DFT results

We ran r2SCAN+rVV10 on tetragonal (P42/nmc) Hf0.5Zr0.5O2 with N on 3.12% of the anion sites and compensating vacancies on 1.56% of the O sites (clamped to the polar phase's (111) plane at -2% biaxial strain, in its own lowest orientation, one quasi-random Hf16Zr16O61N2 cell) and found that its ECN(Hf) is 6.6, its mean Hf bond length is 2.130 Å, its ECN(Zr) is 6.7, its mean Zr bond length is 2.152 Å, its ECN(O) is 3.4 and its mean O bond length is 2.141 Å.